Ge₃N₄ [I4₁/amd, tetragonal], substitutional Zn impurity at the Ge site (4-fold site), 1 in every 12 substituted by DFT (PBEsol) (remark: doubtful) -> substitution energy E_sub 3.0 eV
Zr₂Ti₃Ir [R-3m, rhombohedral], substitutional vanadium impurity at the Ti site, 1 in every 12 substituted by DFT (PBEsol) -> substitution energy E_sub 0.2 eV
Ta₂Se [P4/nmm, tetragonal], substitutional Zr impurity at the Ta site (14-fold site), 1 in every 16 substituted by r2SCAN+D3(BJ) -> substitution energy E_sub 0.1 eV
Sc₃AsTe [P2₁/m, monoclinic], substitutional Bi impurity at the Sc site (12-fold site), 1 in every 18 substituted by r2SCAN meta-GGA -> substitution energy E_sub 0.7 eV